DFT results

Within r2SCAN ΔSCF on r2SCAN+rVV10 geometries, a surface Zn atom (bonded to 5 O; 1.3 Å below the adsorbate-free surface's top heavy atom) beside the adsorbed product of the step O-H* + O-GaMe2* → (O)2GaMe* + CH4 (earlier: GaMe3 binds at O-H and loses Me as CH4) on amorphous InGaZnO4 with 6.9 OH per nm² (coverage 0.86 per nm²) (remark: its lab check passed, but had no case like this; one small patch, and a learned potential made the glass; the surface is metastable, as it has a lower form; the product may have lower forms) is found to have an E_B(Zn 2p3/2) − E_B(substrate Zn 2p3/2) of 0.21 eV, an initial-state component of the Zn 2p3/2 binding energy shift with respect to the substrate line of -0.17 eV and a final-state contribution to the Zn 2p3/2 core-level shift relative to the substrate peak of 0.38 eV.